Calculated properties

[PBEsol] Ni3Cu2Zn3 in Immm, orthorhombic: ΔE_f = -0.17 eV/atom
[PET-OMat-S (machine-learned potential)] MnCo2In in Fm-3m, cubic: ΔE_f = 0.04 eV/atom
[r²SCAN] TaPd8 in I4/mmm: ΔE_f = -0.34 eV/atom
[r²SCAN] HfMoSi2C4 in P3m1, trigonal: ΔE_f = 0.07 eV/atom
[r²SCAN] Zr3Pd5 in P4/mmm, tetragonal: ΔE_f = -0.78 eV/atom
[r²SCAN] Al4Ti3C6 in R-3m, rhombohedral: ΔE_f = -0.57 eV/atom
[PBEsol] PbReF6 in R-3, rhombohedral: ΔE_f = -2.13 eV/atom
[HSE06] CdTaNi2 in P4/mmm, tetragonal: ΔE_f = -0.14 eV/atom
[r2SCAN-L] Ta3Nb2Ru3 in Cmmm, orthorhombic (remark: doubtful: it includes the strain energy of another functional's geometry): ΔE_f = -0.27 eV/atom
[RPA@r2SCAN] Sr2NiCuAs2 in P-6m2, hexagonal (remark: doubtful: it includes the strain energy of another functional's geometry): ΔE_f = -0.89 eV/atom
[r²SCAN] Hf3ZrO8 in Cc: ΔE_f = -3.78 eV/atom
[PET-OMat-S (machine-learned potential)] MnCu4Hg5 in P4/mmm, tetragonal: ΔE_f = 0.21 eV/atom
[PBEsol] Y8AlSb3Te4 in R-3m, rhombohedral: ΔE_f = -1.20 eV/atom
[PBEsol+SOC] NaSnAs in P63mc, hexagonal (remark: doubtful: it includes the strain energy of another functional's geometry): ΔE_f = -0.31 eV/atom
[r²SCAN] B2 VRu in Pm-3m: ΔE_f = -0.28 eV/atom
[vdW-DF2] Ga3Al5N7Sb in P3m1, trigonal: ΔE_f = -0.92 eV/atom
[AM05] ScHfGa4 in F-43m, cubic: ΔE_f = -0.50 eV/atom
[PBEsol] LiHg2TlTe4 in P1, triclinic: ΔE_f = -0.27 eV/atom
[SevenNet-0 (machine-learned potential)] Zr6Ge2N in P-31m: ΔE_f = -0.48 eV/atom
[OFR2] SrPtCuGe2 in I-4m2, tetragonal (remark: doubtful: it includes the strain energy of another functional's geometry): ΔE_f = -0.58 eV/atom
[RPA@r2SCAN] ordered PtTe0.5Se0.5 in P4/mmm, tetragonal: ΔE_f = -0.04 eV/atom
[r²SCAN] La9Co2Sn3 in P-3m1: ΔE_f = -0.51 eV/atom
[WC] TiNb2Ge in Cmcm, orthorhombic (remark: doubtful: it includes the strain energy of another functional's geometry): ΔE_f = -0.30 eV/atom
[AM05] MnPtCo4 in Cmmm, orthorhombic (remark: doubtful: it includes the strain energy of another functional's geometry): ΔE_f = -0.01 eV/atom
[r2SCAN+D3(BJ)] AuC6F5 in Cmcm, orthorhombic: ΔE_f = -0.67 eV/atom
[PBEsol] CuV3O8 in C2/m, monoclinic: ΔE_f = -2.05 eV/atom
[PBEsol] TaTiCo3Cu in R3m, rhombohedral: ΔE_f = -0.19 eV/atom
[HSE06] Sc2Y2GaP5 in R-3m, rhombohedral (remark: doubtful: it includes the strain energy of another functional's geometry): ΔE_f = -1.33 eV/atom
[HSE06] UCo4Al in F-43m: ΔE_f = 0.22 eV/atom
[vdW-DF-C09] SbAs3Se6 in P21/m (remark: doubtful: it includes the strain energy of another functional's geometry): ΔE_f = -0.13 eV/atom
[PBEsol] Y3Cu2In3 in P-62m, hexagonal: ΔE_f = -0.44 eV/atom
[PET-OMat-S (machine-learned potential)] CrMnIrNi in Pmmm (remark: not the ground state): ΔE_f = -0.16 eV/atom